{"compound": "H-terminated Si(100)-(2×1) with one H per dimer atom", "system": "reaction Si-H* + AlEt3 → Si-AlEt2* + C2H6 (ligand exchange on a hydrogen-ended surface), 1.18 nm² slab cell", "method": "rev-vdW-DF2//r²SCAN+rVV10", "remark": "not checked against measurements", "ΔE‡ (from the adsorbed state) [eV]": 0.78, "TS energy vs. separated reactants [eV]": 0.12, "barrier for the back reaction of the adsorbed products [eV]": 1.25, "overall kinetic barrier for reaction and desorption (largest cumulative climb between any state and a later one) [eV]": 0.78}
{"compound": "amorphous SiO₂ surface with an OH density of 4.1 nm⁻²", "system": "etch step (*O)3Si(OH) + HF(g) + H2O(g) → (*O)3SiF + H2O(g) + H2O(g) (HF replacing OH, with H2O as the proton's relay), Si site, starting Si-O bonds (Å): 1.60, 1.63, 1.64, 1.64, cell 1.45 nm²", "method": "rev-vdW-DF2//r²SCAN+rVV10", "remark": "r2SCAN+rVV10 missed its lab check on barriers; one patch of a glass that a learned potential made; one site of one small amorphous model; the surface is metastable, as it has a lower form", "barrier height measured from the adsorbed state [eV]": 0.79, "ETS relative to the separated reactants [eV]": -0.55, "ETS − E_products(ads) [eV]": 0.66, "overall barrier height with desorption, max(Ej − Ei) for state j after state i [eV]": 1.02}